Task: estimate the revPBE result for barium indium tantalate (P4/mmm, no. 123).
Answer: me* 0.46 m₀